Calculated properties

formula; case; functional; remark; ⁶⁹Ga isotropic hyperfine coupling [MHz]; ⁶⁹Ga anisotropic hyperfine parameter b (A∥ = a + 2b) [MHz]
wurtzite GaN; P_N–H_i, charge 0, spin 1/2, about Cs symmetry, nucleus: Ga with 4 N at 1.91 to 1.96 Å, 4.21 Å from the atom with the most spin, mean of 2 alike; PBEsol on HSE06 geometries; "this charge is never the stable one; the isotropic part lacks core polarization"; 45.6; 2.36